cubic PtLiAgSb [F-43m]
functional: DFT-HSE06
computed VBM–CBM gap: 0.00 eV

Si2I [R-3m]
functional: TASK
computed VBM–CBM gap: 1.06 eV